{"compound": "Hg3S2Se (010) surface", "space_group": "Cc", "system": "19.0 Å film", "method": "rMS-RPBEl", "remark": "doubtful: it includes the strain energy of another functional's geometry", "E_surf [J/m^2]": 0.04}
{"compound": "NbMoS3Se", "space_group": "Cm", "system": "Bi replacing Se (Bi(Se)) (next to 3 Mo), 1 in 6", "method": "r2SCAN+rVV10", "density of states within about 0.4 eV of the Fermi energy [states/eV per atom]": 0.370, "spin polarization P close to the Fermi level [%]": -1.35, "largest single-site spin moment (m_max) [μB]": 0.268}
{"compound": "Al3GaP2As2", "space_group": "I4/mmm", "method": "MACE-MPA-0 (machine-learned potential)", "atomic volume [Å^3/atom]": 17.4}
{"compound": "YbHg (110) surface", "space_group": "Pm-3m", "system": "15.6 Å film", "method": "MS-PBEl", "remark": "doubtful: it includes the strain energy of another functional's geometry", "E_surf [J/m^2]": 0.74}
{"compound": "ordered Mg0.125Cd0.875Te", "space_group": "Fmm2", "system": "neutral Te-site vacancy (V(Te)) (site 3 of 4), 32-atom cell, from the pure elements", "method": "r2SCAN+rVV10", "formation energy [eV]": 2.93}
{"compound": "Zr6PdBi2", "space_group": "P31m", "system": "neutral Zr vacancy (14-fold site), 27-atom cell", "method": "PBEsol", "density of states within about 0.4 eV of the Fermi energy [states/eV per atom]": 0.887}
{"compound": "CoAu5", "system": "(101) film, about 11 Å thick ({331} on the underlying cubic axes), with Zn for the outermost Au", "method": "HSE06", "density of states within about 0.2 eV of the Fermi energy [states/eV per atom]": 0.269, "spin polarization P close to the Fermi level [%]": -16.70, "largest single-site spin moment (m_max) [μB]": 2.387}
{"compound": "Ti2Co2Al", "space_group": "P4/mbm", "method": "MACE-MPA-0 (machine-learned potential)", "minimum optical phonon frequency ω_min at the Γ point (imaginary modes negative) [cm⁻¹]": 105.7}